DFT results

When thorium segregated at the Ir(111)∥TiN(001) coincidence interface (lowest-energy site, one solute atom per 1.02 nm², 16:11 surface unit cell match, twist angle 4.3°, TiN strain 3.6% and 0.3%) is calculated with DFT (r2SCAN) (remark: an idealized interface, with no sites tried inside the TiN), the shortest Th-N distance from the solute is 2.37 Å, the shortest Th-Ir distance from the solute is 2.81 Å, the shortest Th-Ti distance from the solute is 3.21 Å, the Bader charge of the Th solute is 1.76 e, the Hirshfeld magnetic moment of the Th solute is 0.00 μB and the Voronoi volume of the Th solute is 16.5 Å³.